Computed values

Within r²SCAN, La3Ge4Si2 [C2/m] is found to have an absorption of a small sphere in water (400 to 700 nm) of 18 μm²/μm³ and an absorption of a small sphere in water (700 to 1350 nm) of 4.3 μm²/μm³.

Within r²SCAN, Rh3Zn5 [Cmmm] is found to have an absorption of a small sphere in water (400 to 700 nm) of 19 μm²/μm³ and an absorption of a small sphere in water (700 to 1350 nm) of 4.9 μm²/μm³.

Within r²SCAN+rVV10, BaPtCuBi2 [P21/m] is found to have an absorption of a small sphere in water (400 to 700 nm) of 16 μm²/μm³ and an absorption of a small sphere in water (700 to 1350 nm) of 8.2 μm²/μm³.

B1 scandium phosphide was studied in r²SCAN, where its absorption of a small sphere in water (400 to 700 nm) equals 13 μm²/μm³ and its absorption of a small sphere in water (700 to 1350 nm) equals 3.9 μm²/μm³.

Sr2LaAu6 [P6/mmm] was studied in r²SCAN, where its absorption of a small sphere in water (400 to 700 nm) equals 26 μm²/μm³ and its absorption of a small sphere in water (700 to 1350 nm) equals 11 μm²/μm³.

Zr3CTe3 [P21/m] was studied in r²SCAN, where its absorption of a small sphere in water (400 to 700 nm) equals 13 μm²/μm³ and its absorption of a small sphere in water (700 to 1350 nm) equals 6.2 μm²/μm³.

Zr5Ru4Au [P4/mmm] was studied in r²SCAN, where its absorption of a small sphere in water (400 to 700 nm) equals 12 μm²/μm³ and its absorption of a small sphere in water (700 to 1350 nm) equals 5.0 μm²/μm³.

MnFeNi6 [P4/mmm] was studied in r²SCAN, where its absorption of a small sphere in water (400 to 700 nm) equals 11 μm²/μm³ and its absorption of a small sphere in water (700 to 1350 nm) equals 4.3 μm²/μm³.